Within HSE06, the (010) surface of CaNb2O6 [C2/m] (ending in CaNb2O6 over CaNb2O6, from the bulk band edges) is found to have an E_vac − E_CBM of 2.6 eV. the (010) Ag2 O11 Te4 surface [P-1] (outermost layer 2 O, subsurface O, from the bulk band edges) was studied in r2SCAN, where its E_vac − E_CBM equals 4.4 eV. the (10-1) Ca2 S5 Sb2 surface [P2_1/c] (outermost layer Sb2S, subsurface S, from the bulk band edges) was studied in HSE06, where its E_vac − E_CBM equals 3.5 eV. Within r2SCAN, the (001) stannite copper manganese tin selenide surface [I-42m] (outermost layer a half-occupied layer of Cu, subsurface 2 Se, pattern: 1 of 2 that end so, from the bulk band edges) is found to have an E_vac − E_CBM of 4.8 eV. Within r2SCAN, the (101) Cl1 Er1 O3 Se1 surface [Pnma] (outermost layer O (out of SeO), subsurface Se (out of SeO) and Cl, from the bulk band edges) (remark: 4f levels left out) is found to have an E_vac − E_CBM of 3.0 eV. Within r2SCAN, the (100) Be1 Cd1 P4 Si2 surface [I-4] (outermost layer 2 P, subsurface BeCdSi2, from the bulk band edges) is found to have an E_vac − E_CBM of 4.0 eV. The (103) surface of BaVSi2O7 [I4/m] (ending in O over O, O and BaSiO, from the bulk band edges) was studied in r2SCAN+U, where its E_vac − E_CBM equals 3.8 eV. the (100) B1 Li1 S3 Sr1 surface [Pnma] (outermost layer a half-occupied layer of Li, subsurface S, from the bulk band edges) was studied in r2SCAN, where its E_vac − E_CBM equals 2.7 eV. The (010) surface plane of cadmium zinc oxide (CdZnO2) [Pna2_1] (outermost layer O, subsurface CdZn, from the bulk band edges) was studied in r2SCAN, where its E_vac − E_CBM equals 5.5 eV. the (100) Ba2 F1 Fe1 O3 surface [P4/nmm] (outermost layer Ba2 F1 Fe1 O3, subsurface Ba2 F1 Fe1 O3, from the bulk band edges) was studied in r2SCAN+U, where its E_vac − E_CBM equals 1.1 eV. The (001) surface of Ca2LaSbO6 [P21/c] (ending in O over O and LaSb, from the bulk band edges) was studied in r2SCAN, where its E_vac − E_CBM equals 1.2 eV. The (10-10) surface plane of potassium magnesium oxide (K6MgO4) [P6_3mc] (outermost layer K, subsurface 2 K, from the bulk band edges) was studied in r2SCAN (remark: The ionisation energy lies outside the usual range, so it may be wrong), where its E_vac − E_CBM equals -0.6 eV. Within HSE06, the (0001) Al1 O6 Sc1 Te1 surface [P-31c] (outermost layer a half-occupied layer of Sc, subsurface 3 O, from the bulk band edges) is found to have an E_vac − E_CBM of 4.5 eV. Within r2SCAN, the (100) surface plane of BaTa2O6 (barium metatantalate) [Pmma] (outermost layer a half-occupied layer of BaO, subsurface O, from the bulk band edges) is found to have an E_vac − E_CBM of 2.6 eV. The (11-20) surface of 21R-SiC [R3m] (ending in SiC over SiC, from the bulk band edges) was studied in r2SCAN, where its E_vac − E_CBM equals 3.9 eV. Measurements on SiC (4H, P63mc) find an electron affinity of 3.5 eV (300 K). the (120) orthorhombic zirconium molybdate surface (outermost layer O, subsurface O, O (out of MoO), a half-occupied layer of O, MoO, Mo (out of MoO), Zr and O, from the bulk band edges) was studied in HSE06, where its E_vac − E_CBM equals 5.3 eV. Within HSE06, the (110) surface of K3ZnH5 [I4/mcm] (ending in K over 2 H, from the bulk band edges) is found to have an E_vac − E_CBM of -0.6 eV. Within HSE06, the (001) As1 O5 Sb1 surface [P2_12_12_1] (outermost layer 2 O, subsurface Sb, from the bulk band edges) is found to have an E_vac − E_CBM of 6.8 eV. The (010) surface of gamma-SeO2 [Pmc21] (ending in half a plane of O over Se (out of SeO), O (out of SeO), O, half a plane of O and Se, from the bulk band edges) was studied in HSE06, where its E_vac − E_CBM equals 3.7 eV. the (11-20) Ba1 Ca6 O17 P4 surface [R-3m] (outermost layer 2 Ca, subsurface 4 O, from the bulk band edges) was studied in r2SCAN, where its E_vac − E_CBM equals -0.7 eV. Within HSE06, the (211) surface plane of lutetium copper oxide (LuCu2O4) [I4_1/a] (outermost layer LuO2, subsurface Cu3O2, from the bulk band edges) is found to have an E_vac − E_CBM of 4.8 eV. The (110) surface plane of MgP2O6 (magnesium metaphosphate) [C2/c] (outermost layer O, subsurface MgO, from the bulk band edges) was studied in r2SCAN, where its E_vac − E_CBM equals 1.2 eV. Within HSE06, the (101) surface of Zn3Te2Se [Cc] (ending in Zn over ZnTe2Se, from the bulk band edges) is found to have an E_vac − E_CBM of 3.5 eV. Within HSE06, the (100) surface plane of strontium yttrium indium sulfide (Sr2YInS5) [Cmc2_1] (outermost layer Sr2YInS5, subsurface Sr2YInS5, from the bulk band edges) is found to have an E_vac − E_CBM of 2.8 eV.